Computed values

Formula	Case	Theory	Remark	Gibbs energy of the third transition state relative to the separated reactants (Si-O breaks, 25 °C) [kJ/mol]
wet-etch step in which H3PO4 and H3O⁺ in water jointly break the Si-O bond of the SiO2 cluster model SiF3-OSiH3	3 extra explicit H2O, [preassociated etchant] = 1 M, associative mechanism	ωB97M-V/C-PCM//B3LYP-D4	this method missed its lab check; no saddle was found, so a constrained structure stands in for it	76.6